Computed values

When RhLiNa2H6 (space group Fm-3m) is calculated with DFT (PBEsol), the bulk modulus is 43 GPa. When Al3CuRu2 (space group Cmmm) is calculated with MACE-MPA-0 (machine-learned potential), the bulk modulus is 180 GPa. We ran MACE-MPA-0 (machine-learned potential) on PdMgSrBa (space group R3m) and found that its bulk modulus is 18 GPa. When MnTi3La2B4 (space group C222) is calculated with MACE-MPA-0 (machine-learned potential), the bulk modulus is 69 GPa.